DFT results

monoclinic RbHgF$_{2}$Br(010) (#11), 9.7 Å film
functional: r2SCAN+D3(BJ)-ATM
calculated band gap: 2.93 eV

triclinic GaSeTe (#1)
functional: PBEsol
mean electron effective mass: 0.15 electron masses